Calculated properties

According to r2SCAN, Y₃NiSn₃ in C2/m, #12 has a Vzz(Ni) of -2.26 ×10²¹ V/m², a nickel electric field gradient (EFG) asymmetry parameter of 0.38, a size of the Ni NMR quadrupolar coupling CQ of 8.87 MHz and a max. NQR freq. (Ni) of 4.54 MHz.
At the r2SCAN+rVV10 level, Fr2NaAmCl6 in Fm-3m shows a Vzz(Fr) of -0.55 ×10²¹ V/m², a francium electric field gradient (EFG) asymmetry parameter of 0.00, a Vzz(Na) of -0.026 ×10²¹ V/m², a sodium electric field gradient (EFG) asymmetry parameter of 0.00, a size of the Na NMR quadrupolar coupling CQ of 0.066 MHz and a max. NQR freq. (Na) of 0.033 MHz.
At the r2SCAN level, Y₂Pt₉Al in Cmmm, #65 shows a Vzz(Y) of 10.7 ×10²¹ V/m², an yttrium electric field gradient (EFG) asymmetry parameter of 0.09, a Vzz(Al) of 3.55 ×10²¹ V/m², an aluminum electric field gradient (EFG) asymmetry parameter of 0.51, a size of the Al NMR quadrupolar coupling CQ of 12.6 MHz and a max. NQR freq. (Al) of 3.61 MHz.
At the r2SCAN level, NaCO₂Cl in C2/m, #12 shows a Vzz(Na) of 1.02 ×10²¹ V/m², a sodium electric field gradient (EFG) asymmetry parameter of 0.23, a size of the Na NMR quadrupolar coupling CQ of 2.57 MHz, a max. NQR freq. (Na) of 1.30 MHz, a Vzz(C) of -3.62 ×10²¹ V/m² and a carbon electric field gradient (EFG) asymmetry parameter of 0.05.
At the r2SCAN level, YScPd2 in P4/mmm shows a Vzz(Pd) of -3.56 ×10²¹ V/m², a palladium electric field gradient (EFG) asymmetry parameter of 0.95, a size of the Pd NMR quadrupolar coupling CQ of 56.9 MHz and a max. NQR freq. (Pd) of 15.2 MHz.
At the r2SCAN level, Cu2HgSiTeS3 in Cm shows a Vzz(Te) of -37.3 ×10²¹ V/m² and a tellurium electric field gradient (EFG) asymmetry parameter of 0.77.
At the r2SCAN+rVV10 level, Cd2ZnSe3 in Imm2 shows a Vzz(Cd) of -1.35 ×10²¹ V/m², a cadmium electric field gradient (EFG) asymmetry parameter of 0.14, a Vzz(Zn) of -0.89 ×10²¹ V/m², a zinc electric field gradient (EFG) asymmetry parameter of 0.99, a size of the Zn NMR quadrupolar coupling CQ of 2.61 MHz and a max. NQR freq. (Zn) of 0.693 MHz.
According to r2SCAN, Y₃RuAl₃Sn₂ in P6̄2m, #189 has a Vzz(Y) of 2.80 ×10²¹ V/m², an yttrium electric field gradient (EFG) asymmetry parameter of 0.59, a Vzz(Ru) of 0.08 ×10²¹ V/m², a ruthenium electric field gradient (EFG) asymmetry parameter of 0.00, a size of the Ru NMR quadrupolar coupling CQ of 0.936 MHz and a max. NQR freq. (Ru) of 0.281 MHz.
According to r2SCAN, SrLa₂Ta₂N₆ in I4/mmm, #139 has a Vzz(Sr) of -4.03 ×10²¹ V/m², a strontium electric field gradient (EFG) asymmetry parameter of 0.00, a size of the Sr NMR quadrupolar coupling CQ of 29.7 MHz, a max. NQR freq. (Sr) of 4.95 MHz, a Vzz(La) of -14.8 ×10²¹ V/m² and a lanthanum electric field gradient (EFG) asymmetry parameter of 0.00.
At the r2SCAN level, Li(O₂)₄ in R3̄m, #166 shows a Vzz(Li) of -0.11 ×10²¹ V/m², a lithium electric field gradient (EFG) asymmetry parameter of 0.00, a size of the Li NMR quadrupolar coupling CQ of 0.107 MHz and a max. NQR freq. (Li) of 0.053 MHz.
At the r2SCAN level, CeYO₂S in P3m1, #156 shows a Vzz(Y) of 0.52 ×10²¹ V/m², an yttrium electric field gradient (EFG) asymmetry parameter of 0.00, a Vzz(S) of 1.26 ×10²¹ V/m², a sulfur electric field gradient (EFG) asymmetry parameter of 0.00, a size of the S NMR quadrupolar coupling CQ of 2.11 MHz and a max. NQR freq. (S) of 1.06 MHz.
According to r2SCAN+U, perovskite-type copper(II) tantalate in Pmmm, #47 has a Vzz(Ta) of 14.5 ×10²¹ V/m², a tantalum electric field gradient (EFG) asymmetry parameter of 0.25, a size of the Ta NMR quadrupolar coupling CQ of 1111 MHz and a max. NQR freq. (Ta) of 236 MHz.
At the r2SCAN+rVV10 level, Cs₂Li₄BiSb in Pmm2, #25 shows a Vzz(Bi) of 15.6 ×10²¹ V/m², a bismuth electric field gradient (EFG) asymmetry parameter of 0.59, a size of the Bi NMR quadrupolar coupling CQ of 159 MHz, a max. NQR freq. (Bi) of 25.7 MHz, a Vzz(Sb) of 6.13 ×10²¹ V/m² and an antimony electric field gradient (EFG) asymmetry parameter of 0.30.
At the r2SCAN level, CaAgAs in P6₃/mmc, #194 shows a Vzz(Ca) of 0.22 ×10²¹ V/m², a calcium electric field gradient (EFG) asymmetry parameter of 0.00, a size of the Ca NMR quadrupolar coupling CQ of 0.222 MHz, a max. NQR freq. (Ca) of 0.048 MHz, a Vzz(Ag) of 17.2 ×10²¹ V/m² and a silver electric field gradient (EFG) asymmetry parameter of 0.00.
At the r2SCAN level, Ce₅Y₃N₈ in R3̄m, #166 shows a Vzz(Y) of 0.52 ×10²¹ V/m² and an yttrium electric field gradient (EFG) asymmetry parameter of 0.40.
At the r2SCAN level, CaV₂As₂ in I4/mmm, #139 shows a Vzz(Ca) of -1.31 ×10²¹ V/m², a calcium electric field gradient (EFG) asymmetry parameter of 0.00, a size of the Ca NMR quadrupolar coupling CQ of 1.30 MHz, a max. NQR freq. (Ca) of 0.278 MHz, a Vzz(V) of 2.25 ×10²¹ V/m² and a vanadium electric field gradient (EFG) asymmetry parameter of 0.00.